DFT results

Compound, Space group, System, Functional, Lattice parameter along the a axis [Å], c [Å], Average bond length at the dopant site (4 nearest neighbors) [Å], Relative change in volume per atom [%]
tetragonal Cu₂CdGeTe₄, "I4̄2m, #121", "Ni_Cu, 1 out of 8", DFT (r2SCAN), 6.153, 12.05, 2.491, -0.515